Q: What does DFT-r2SCAN give for the (11-20) surface plane of Co1 Ni1 Ru2 (space group R-3m) (6.5 Å film) (remark: doubtful)?
A: The surface energy is 2.61 J m⁻².

Task: estimate the DFT-HSE06 result for the (0 0 1) surface plane of F6 Ga1 Y1 (space group Fm-3m) (4.1 Å film).
Answer: surface energy 0.76 J m⁻²

Task: estimate the DFT-PBEsol result for the (10-11) surface plane of Ir4 Rh1 (space group R-3m) (9.3 Å film).
Answer: surface energy 3.22 J m⁻²

Task: estimate the DFT-r2SCAN result for the (11-20) surface plane of Bi1 Mg2 N1 (space group R-3m) (8.2 Å film).
Answer: surface energy 1.20 J m⁻²

Task: estimate the optB88-vdW result for the (0 1 0) surface plane of Mg2 O4 Si1 (space group Fddd) (9.3 Å film) (remark: doubtful: it includes the strain energy of another functional's geometry).
Answer: surface energy 1.05 J m⁻²

Task: estimate the DFT-r2SCAN result for the (11-20) surface of SrZrPI (space group R3m) (6.1 Å film).
Answer: surface energy 0.61 J m⁻²

Q: What does DFT (LDA) give for the (10-10) surface plane of Al2 B3 Ga1 N6 (space group P31m) (4.3 Å film) (remark: doubtful: it includes the strain energy of another functional's geometry)?
A: The surface energy is 1.77 J m⁻².

Task: estimate the mBEEF result for the (1 0 0) surface plane of As4 Cd2 Si1 Sn1 (space group I-4) (14.9 Å film) (remark: doubtful: it includes the strain energy of another functional's geometry).
Answer: surface energy 0.65 J m⁻²

Task: estimate the DFT-PBEsol result for the (1 0 0) surface plane of Cu1 Pt2 Zn1 (space group I4/mmm) (4.0 Å film).
Answer: surface energy 2.05 J m⁻²

Task: estimate the DFT-PBEsol result for the (11-20) surface of NiAuSnSb (space group P3m1) (10.3 Å film).
Answer: surface energy 0.93 J m⁻²

Task: estimate the DFT-PBEsol result for the (10-10) surface of Sr2NH (space group R-3m) (6.5 Å film).
Answer: surface energy 1.08 J m⁻²

Task: estimate the HISS result for the (1 0 0) surface plane of Ag1 Al3 (space group P4/nmm) (8.6 Å film) (remark: doubtful: it includes the strain energy of another functional's geometry).
Answer: surface energy 1.02 J m⁻²

Task: estimate the DFT-PBEsol result for the (0001) surface plane of Co2 Ga1 Ge2 (space group P-3m1) (18.9 Å film).
Answer: surface energy 1.27 J m⁻²

Q: What does DFT-r2SCAN give for the (0 1 0) surface plane of Au1 Ba1 Sb1 Se3 (space group P21/m) (4.1 Å film)?
A: The surface energy is 0.26 J m⁻².

Q: What does r2SCAN+SOC give for the (1 1 0) surface plane of Al4 Pt2 Rh1 Ru1 (space group P4mm) (8.7 Å film) (remark: doubtful: it includes the strain energy of another functional's geometry)?
A: The surface energy is 1.59 J m⁻².

Q: What does DFT (LDA) give for the (1 0 1) surface plane of Au1 La1 O1 (space group P4/nmm) (14.1 Å film) (remark: doubtful: it includes the strain energy of another functional's geometry)?
A: The surface energy is 0.76 J m⁻².

Q: What does N12 give for the (1 0 0) surface plane of Ag2 Ga9 Mg3 (space group C2/m) (12.0 Å film) (remark: doubtful: it includes the strain energy of another functional's geometry)?
A: The surface energy is 0.87 J m⁻².

Task: estimate the PET-OMAD-S (machine-learned potential) result for the (11-20) surface plane of N1 Y5 (space group R-3m) (5.2 Å film).
Answer: surface energy 1.06 J m⁻²

Q: What does PET-OMat-S (machine-learned potential) give for the (1 0 1) surface plane of Ba1 Cl4 Pb1 (space group P4/mmm) (8.2 Å film)?
A: The surface energy is 0.14 J m⁻².

Q: What does OFR2 give for the (0001) surface plane of Cu2 Rh1 (space group P-3m1) (12.5 Å film) (remark: doubtful: it includes the strain energy of another functional's geometry)?
A: The surface energy is 1.83 J m⁻².

Task: estimate the MS1 result for the (11-20) surface of BaSr2Cu (space group R-3m) (8.7 Å film) (remark: doubtful: it includes the strain energy of another functional's geometry).
Answer: surface energy 0.44 J m⁻²

Q: What does DFT-HSE06 give for the (0 1 0) surface plane of Ba1 I4 (space group P-1) (15.7 Å film) (remark: doubtful: it includes the strain energy of another functional's geometry)?
A: The surface energy is 0.15 J m⁻².

Q: What does r2SCAN-L give for the (0 0 1) surface plane of I4 In2 Sr1 (space group C2/m) (16.4 Å film) (remark: doubtful: it includes the strain energy of another functional's geometry)?
A: The surface energy is 0.04 J m⁻².

Task: estimate the DFT-r2SCAN result for the (1 0 0) surface plane of B2 Ba2 Ca1 S6 (space group C2/m) (9.9 Å film).
Answer: surface energy 0.53 J m⁻²